Formula; Space group; Case; measured; Functional; Remark; Result
NaLi2O3; R32, no. 155; -; -; r2SCAN; -; "mean electronic relative permittivity 2.631; long-wavelength refractive index (mean over directions) 1.622; birefringence (extraordinary less ordinary index) 0.270"
Ag2SiS3; Cc, no. 9; ε_[010] = -1%, uniaxial; -; PBEsol; doubtful; "mean electronic relative permittivity 7.628; long-wavelength refractive index (mean over directions) 2.762"
CsSrBiBr6; P312; +1.6% biaxial strain in the (11-20) plane, other dimensions held; -; r2SCAN+D4; -; "mean electronic relative permittivity 2.825; long-wavelength refractive index (mean over directions) 1.681"
LiSr4B3N6; Im-3m; -; -; PBEsol; -; "mean electronic relative permittivity 4.303; long-wavelength refractive index (mean over directions) 2.074; birefringence (extraordinary less ordinary index) 0.000"
ordered Na0.5Rb0.5BiS2; C2, no. 5; -; -; SG4; -; "mean electronic relative permittivity 6.328; long-wavelength refractive index (mean over directions) 2.516"
ordered CsBa0.5Sr0.5As0.5Sb0.5; Pmm2, no. 25; -; -; r2SCAN; -; "mean electronic relative permittivity 5.689; long-wavelength refractive index (mean over directions) 2.385"
CsKAuBi; Ama2, no. 40; -; -; r2SCAN; doubtful; "mean electronic relative permittivity 7.467; long-wavelength refractive index (mean over directions) 2.732"
ZnS; P3m1, no. 156; -; "ZnS (phase not stated): electronic permittivity = 5.2 (optical dielectric constant), refractive index = 2.37 (single value); ZnS (wurtzite, P63mc): size of the birefringence = 0.004 (single crystal, at 1400 nm)"; r2SCAN+D3(BJ); -; "mean electronic relative permittivity 5.408; long-wavelength refractive index (mean over directions) 2.325; birefringence (extraordinary less ordinary index) 0.011"